Bi3GaS3Te3 (Pm) / rev-vdW-DF2 / harmonic mean of the directional hole effective masses 0.608 mₑ
CdAl2O4 (R3m) / DFT-PBEsol / harmonic mean of the directional hole effective masses 4.658 mₑ
HgBe7S5Se3 (P3m1) / DFT-r2SCAN / harmonic mean of the directional hole effective masses 0.745 mₑ / median ħω of optical transitions 7.236 eV
CsKH2Br4 (I422) / OFR2 (remark: doubtful) / harmonic mean of the directional hole effective masses 1.092 mₑ
CaSb2O4 (I4/mmm), keeping the CaIn2O4 lattice / DFT-PBEsol (remark: doubtful: two programs disagree under PBEsol) / harmonic mean of the directional hole effective masses 1.274 mₑ
C3H3N7O3 (P-1), +0.8% biaxial strain in the (100) plane / r2SCAN+D3(BJ) / harmonic mean of the directional hole effective masses 4.090 mₑ / energy relative to the unstrained structure 0.111 meV atom⁻¹ / mean in-plane stress (negative in compression) 0.210 GPa
ScFeO3 (P4mm) / MGGAC (remark: doubtful) / harmonic mean of the directional hole effective masses 2.956 mₑ
MgCrF5 (C2/c) / DFT-r2SCAN / harmonic mean of the directional hole effective masses 4.678 mₑ / highest spin magnetic moment among all atomic sites 2.842 Bohr magnetons